{"formula": "reaction Ru(CH3)Cp(CO)2* → Ru(CH3)(CO)2* + (Cp)* on Ru(0001) precovered with 10.1 O per nm²", "case": "lateral cell area: 1.59 nm²", "xc": "harmonic transition-state theory on optB88-vdW//rev-vdW-DF2", "remark": "the same calculation in rev-vdW-DF2 missed its lab check on clean surfaces' barriers; DFT didn't follow the whole path; may be too fast, as any rise to the separated fragments isn't counted", "log10 of the forward rate constant in s⁻¹ (200 °C)": -5.4, "log10 of the forward rate constant in s⁻¹ (300 °C)": -1.9, "log10 of the forward rate constant in s⁻¹ (400 °C)": 0.6, "log10 of the reaction probability per collision from the gas (300 °C, if the layer doesn't block it)": -11.9}
{"formula": "the reaction COOH* → CO2* + H* on Ir(100)", "xc": "harmonic transition-state theory on RPBE//rev-vdW-DF2", "log10 of the forward rate constant in s⁻¹ (200 °C)": 2.5, "log10 of the forward rate constant in s⁻¹ (300 °C)": 4.3, "log10 of the forward rate constant in s⁻¹ (400 °C)": 5.6, "log10 of the backward rate constant in s⁻¹ (300 °C, per site at unit coverages)": 7.9}
{"formula": "dissociation of adsorbed CH3OH into adsorbed CH3O and H on CH2CHCHCH2-precovered Mo(110) (1.8 CH2CHCHCH2 per nm²)", "case": "lateral cell area: 1.12 nm²", "xc": "harmonic transition-state theory on r2SCAN+rVV10//rev-vdW-DF2", "remark": "the same calculation in rev-vdW-DF2 missed its lab check on clean surfaces' barriers; the layer has a lower arrangement that the search missed", "log10 of the forward rate constant in s⁻¹ (200 °C)": 13.0, "log10 of the forward rate constant in s⁻¹ (300 °C)": 13.1, "log10 of the forward rate constant in s⁻¹ (400 °C)": 13.1, "log10 of the backward rate constant in s⁻¹ (300 °C, per site at unit coverages)": -3.1}
{"formula": "reaction Ti(cyclo[CCHCHCHCH])(CH3)2(Cp)* → Ti(CH3)2(Cp)* + cyclo[CCHCHCHCH]* on Si-terminated C49-TiSi2(021) (axes a < c < b)", "xc": "harmonic transition-state theory on optB88-vdW//rev-vdW-DF2", "remark": "the same calculation in rev-vdW-DF2 missed its lab check on barriers; DFT didn't follow the whole path", "log10 of the forward rate constant in s⁻¹ (200 °C)": 2.1, "log10 of the forward rate constant in s⁻¹ (300 °C)": 4.1, "log10 of the forward rate constant in s⁻¹ (400 °C)": 5.4, "log10 of the backward rate constant in s⁻¹ (300 °C, per site at unit coverages)": 4.2}